An O atom (neighbours Ga at 1.87 Å (which has 5 O), Ga at 1.90 Å (5 O), Zn at 1.93 Å (4 O)) in a-InGaZnO<sub>4</sub> (low density, 5.53 g/cc) (quenched sample no. 7, free of defects, convolved with a 1 eV broadening function, energies calibrated on the observed peak of ZnO) was studied in r2SCAN with half a core hole (remark: such values missed their lab check; a learned potential made the glass), where its onset of the O K-edge absorption (where the cross-section reaches 0.25 Mb) equals 532.60 eV, its centroid of the O K-edge absorption (over 528 to 548 eV) equals 539.13 eV, its peak energy of the O K-edge absorption (1st of 3 peaks) equals 535.5 eV, its peak energy of the O K-edge absorption (2nd of 3 peaks) equals 538.9 eV and its peak energy of the O K-edge absorption (3rd of 3 peaks) equals 546.9 eV.